## In$_5$Ir$_2$Y [Immm, no. 71]
r2SCAN results
bare Drude plasma energy: 4.27 eV
minimum Drude plasma frequency over polarization directions: 3.94 eV
position of the lowest plasmon resonance: 13.35 eV
solar absorptance of an opaque sample: 43 %
visible light transmission (VLT) through a 10 nm film: 24 %
width of the energy range where the principal components of Re ε differ in sign: 0.00 eV

## CaLaY2As4 [P2/m]
r2SCAN+rVV10 results
⟨q$_{Bader}$⟩(Ca): 1.43 e
⟨q$_{Bader}$⟩(La): 1.66 e
⟨q$_{Bader}$⟩(Y): 1.82 e
⟨q$_{Bader}$⟩(As): -1.68 e

## LaYAg2 [P4/mmm]
r2SCAN results
volume-specific absorption cross-section σ$_{abs}$/V of a small sphere in H₂O (400–700 nm): 28 μm²/μm³
volume-specific absorption cross-section σ$_{abs}$/V of a small sphere in H₂O (700–1350 nm): 7.2 μm²/μm³

## Fe$_2$RbCsSe$_4$ [C2, no. 5]
r2SCAN+rVV10 shifted to the HSE06 gap results
computed offset of the absorption onset above the band gap: 0.29 eV
direct absorption edge (α = 10 μm⁻¹): 2.73 eV
α$_{dir}$(589 nm): 0.00 per μm
theoretical maximum power conversion efficiency of a 0.5 μm thick solar cell from direct absorption: 12.7 %